Computed values

## CaMn2Si2 [#139]
r2SCAN meta-GGA results
G-modulus: 59 GPa
Young's modulus (Y): 138 GPa